DFT results

We ran DFT-PBEsol on LiF5 (I41/amd) (remark: doubtful) and found that its direction-averaged hole mass m_h (harmonic mean) is 0.894 m_0.